DFT results

According to HSE, a neutral Zn monovacancy in Sr2ZnIn2 (C2/m, No. 12) (30 atoms per supercell) has a density of states within about 0.4 eV of the Fermi level of 0.571 states/eV per atom. At the SCAN level, Ta on the Cr site in C15 NbCr2 (Fd-3m, No. 227) (1 in every 16 substituted) shows a density of states within about 0.4 eV of the Fermi level of 0.974 states/eV per atom. According to WC, Pt on the Pd site in PdAl2 (Fm-3m, No. 225) (25% Pt substitution) (remark: doubtful) has a density of states within about 0.4 eV of the Fermi level of 0.341 states/eV per atom. At the GGA-PBEsol level, Ti3Ru2Fe (P4/mmm, No. 123) (remark: doubtful: the average over energy may be far from the value at the Fermi level itself, and can even change the other way) shows a density of states within about 0.4 eV of the Fermi level of 0.412 states/eV per atom.